Calculated properties

compound; space group; system; theory; electron affinity [eV]
CaGaGeH; P3m1; (11-20)-oriented surface, 10.4-Å-thick slab; HSE06@PBE; 3.40
ordered GaAs0.4Sb0.6; R3m; (11-20)-oriented surface, 8.5-Å-thick slab; r²SCAN+rVV10; 4.00